{"compound": "Ru diffusion along the coincidence interface of Rh(111) with N-terminated TiN(111)", "system": "matched at 16:13 surface cells, rotated by 13.9°, TiN strained by -0.4% and -0.4%", "method": "DFT-r2SCAN", "remark": "this method missed its lab check; an idealized interface; not relaxed in its magnetic state", "solute segregation energy from the preferred site in bulk rhodium (negative for binding) [eV]": -0.12}